cubic Nb3Ru (space group Fm-3m, no. 225), at p = 10 GPa / HISS / theoretical band gap 0.00 eV
tetragonal EuCo2Ge2 (space group I4/mmm, no. 139) / PBEsol+U / theoretical band gap 0.00 eV